Calculated properties

Within r²SCAN+rVV10, Ca$_4$BiSbN [I4mm, #107] is found to have a permittivity at 633 nm (ε1) of 3.8 and a permittivity at 633 nm (ε2) of 0.28.
Within r²SCAN, Pd$_8$AuBi$_2$ [C2/m, #12] is found to have a permittivity at 633 nm (ε1) of -7.2 and a permittivity at 633 nm (ε2) of 21.
Within r²SCAN, SrCa$_2$Ga$_2$Si$_2$ [Immm, #71] is found to have a permittivity at 633 nm (ε1) of 13 and a permittivity at 633 nm (ε2) of 12.
Within r²SCAN, Sc$_3$Pt$_2$Ga$_4$ [C2/m, #12] is found to have a permittivity at 633 nm (ε1) of 1.2 and a permittivity at 633 nm (ε2) of 20.
Within r²SCAN, LaHfRh$_2$ [P4/mmm, #123] is found to have a permittivity at 633 nm (ε1) of -4.2 and a permittivity at 633 nm (ε2) of 18.
BaAuSn2 [Cmcm] was studied in r²SCAN, where its permittivity at 633 nm (ε1) equals 7.0 and its permittivity at 633 nm (ε2) equals 18.
Sc2MnFe3 [P63/mmc] was studied in r²SCAN, where its permittivity at 633 nm (ε1) equals -0.64 and its permittivity at 633 nm (ε2) equals 22.
Within r²SCAN, Y$_4$ScSe$_5$ [I4/m, #87] is found to have a permittivity at 633 nm (ε1) of -5.1 and a permittivity at 633 nm (ε2) of 2.5.
Within r²SCAN, ZrMn$_3$B$_2$ [P6/mmm, #191] is found to have a permittivity at 633 nm (ε1) of 3.3 and a permittivity at 633 nm (ε2) of 21.
YMgPt$_2$ [P4/mmm, #123] was studied in r²SCAN, where its permittivity at 633 nm (ε1) equals -15 and its permittivity at 633 nm (ε2) equals 11.
Within r²SCAN, V$_2$Ru [C2/m, #12] is found to have a permittivity at 633 nm (ε1) of 3.6 and a permittivity at 633 nm (ε2) of 32.
Within r²SCAN, Y$_3$Ir$_2$ [R$\bar{3}$, #148] is found to have a permittivity at 633 nm (ε1) of 3.7 and a permittivity at 633 nm (ε2) of 24.